{"compound": "Gd-doped polar orthorhombic Hf0.5Zr0.5O2 (Pca2₁) with Gd on 6.25% of cation sites and charge-compensating vacancies on 1.56% of O sites", "system": "biaxially strained (-3%) (001) film, single Hf15Zr15Gd2O63 SQS, coherent polarization reversal by exchange of the polar and nonpolar spacer layers", "method": "DFT (PBEsol)", "remark": "the same calculation in r2SCAN+rVV10 missed its lab check; real films switch at far lower fields", "intrinsic coercive field from the path's steepest slope (forward) [MV/cm]": 10.5, "intrinsic coercive field from the path's steepest slope (backward) [MV/cm]": 6.9}